Simulation summary

With r2SCAN+D3(BJ), we obtain for PdAgZn2 (Fm-3m) a density of states within about 0.2 eV of the Fermi level of 0.285 states/eV per atom and a mean Fermi velocity of 12.35 10⁵ m/s.

Calculations on a neutral In vacancy in In2GaAl4P7 (Imm2) (28-atom cell) with vdW-DF-C09 yield a largest spin moment on one atom of 0.502 μB.

With DFT-r2SCAN, we obtain for a neutral Nb vacancy (VNb) in tantalum niobium carbide TaNb3C4 (Pm-3m) (cell size N_atoms = 32) a mean outward shift of the defect site's first shell of neighbours of 0.021 Å and a largest shift of a host atom of 0.073 Å.

With N12, we obtain for a Re substitutional on W (ReW) in tungsten aluminum oxide WAlO4 (Cmmm) (substituted fraction x = 1/4) (remark: doubtful: the cells may differ in a second way, such as a distortion that only some of them made, so their differences needn't come from the stated change) a density of states within about 0.4 eV of the Fermi level of 0.117 states/eV per atom, a spin polarisation near the Fermi level of 16.88 % and a largest spin moment on one atom of 0.569 μB.

With DFT-PBEsol, we obtain for an Au substitutional on Pt (AuPt) (next to 2 Ag and 10 Pt) in intermetallic Pt13Ag3 (P-6m2) (substituted fraction x = 1/26) a substitution energy of 0.20 eV.

With r2SCAN+rVV10, we obtain for the cobalt nickel boride CoNiB2 (Pmc21) a volume of 7.7 Å³/atom.

With DFT-r2SCAN, we obtain for the scandium tin silicide Sc3Sn3Si2 (P-62m) a volume of 21.1 Å³/atom.

Calculations on the (0 0 1) surface plane of hafnium titanium gold nitride HfTiAuN (Cmcm) (4.3-Å-thick slab) with TM (remark: doubtful: it includes the strain energy of another functional's geometry) yield a surface energy of 1.99 J/m2.